DFT results

Ge(100)-(2×1), with one OH and one H on each dimer, and every OH on the same side of the row, surface Ge atom (bonded to 3 Ge, and to Cl of the adsorbate; 1.7 Å below the adsorbate-free surface's top heavy atom) beside reacted Cl2 (split into Cl (on Ge) and Cl (with no bond to the surface)), coverage 0.78 per nm²; r²SCAN ΔSCF on r²SCAN+rVV10 geometries (remark: a 3p hole stands in for the 3d one; other products may be lower); Ge 3d5/2 binding energy (referenced to the vacuum level of the adsorbate-free surface, calibrated to one measured line) 34.37 eV; Ge 3d5/2 BE shift from the substrate signal 0.52 eV; initial-state component of the Ge 3d5/2 binding energy shift with respect to the substrate line 0.39 eV; ΔBE_final(Ge 3d5/2) vs. substrate peak 0.13 eV